Calculated properties

When La on Al's site in alpha-Al2O3 (R-3c) (charge +2, spin 1, about C1 symmetry, nucleus: Al with 6 O at 1.84 to 1.98 Å, 1.88 Å from the atom with the most spin) is calculated with r²SCAN on HSE06 geometries (remark: the sign means little, as η is near 1), the e²qQ/h of ²⁷Al is 1.43 MHz.